With N12, we obtain for neutral V_{Al} in tetragonal MnAu₄Al₂ (space group I4/mmm) (relative to the pure elements, supercell of 28 atoms) (remark: doubtful: it includes the strain energy of another functional's geometry) a formation energy of 1.6 eV.